Simulation summary

According to r²SCAN+U, triclinic Fe14O15 (space group P-1) has a mean Bader effective charge Q_B of Fe of 1.49 e and a mean Bader effective charge Q_B of O of -1.39 e.

At the DFT-r2SCAN level, hexagonal Al3Zr3C5 (space group P6_3/mmc) shows a mean Bader effective charge Q_B of Zr of 1.97 e, a mean Bader effective charge Q_B of Al of 2.37 e and a mean Bader effective charge Q_B of C of -2.60 e.

According to DFT-r2SCAN, tetragonal Au3Pd12Mn (space group P4/mmm) has a mean Bader effective charge Q_B of Mn of 0.98 e, a mean Bader effective charge Q_B of Pd of -0.04 e and a mean Bader effective charge Q_B of Au of -0.16 e.

According to DFT-r2SCAN, NdAuGe (space group P63mc) has a mean Bader effective charge Q_B of Nd of 1.67 e, a mean Bader effective charge Q_B of Au of -1.13 e and a mean Bader effective charge Q_B of Ge of -0.54 e.